DFT results

| Formula | Space group | System | Functional | Result |
|---|---|---|---|---|
| rhombohedral Ba2Cu3 | R-3m | - | DFT-HSE06 | bulk modulus 25 GPa |
| CdZnSe2 | Pmc21 | - | HSE12s | lowest optical phonon at the zone centre (negative if imaginary) 40.34 cm⁻¹ |
| tetragonal Zr4NiPd | P4/mmm | - | WC | density of states within about 0.2 eV of the Fermi level 0.840 states/eV per atom |
| orthorhombic NaLi2VS2Se2 | Cmm2 | - | DFT-PBEsol | computed band gap 1.62 eV |
| tetragonal Ir5Ni | P4/mmm | - | SevenNet-0 (machine-learned potential) | lowest optical phonon at the zone centre (negative if imaginary) 45.26 cm⁻¹ |
| D019 WCo3 | P63/mmc | -3% biaxial strain in the (0001) plane, other dimensions held | DFT-r2SCAN | density of states within about 0.2 eV of the Fermi level 0.599 states/eV per atom; spin polarisation near the Fermi level 16.40 %; largest spin moment on one atom 0.650 μB; energy relative to the unstrained cell 50.73 meV/atom; mean in-plane stress, positive in tension -25.81 GPa |
| rhombohedral SrNiCuZn | R3m | - | r2SCAN-L | volume 20.1 Å³ per atom |
| Y2PdGe | Amm2 | - | DFT-r2SCAN | lowest optical phonon at the zone centre (negative if imaginary) 91.89 cm⁻¹ |